First-principles data

1. Ga2PAs (space group C2): GFN1-xTB (tight binding) (remark: without LO-TO splitting) highest phonon wavenumber at q = 0 (without LO–TO splitting) 319 cm^-1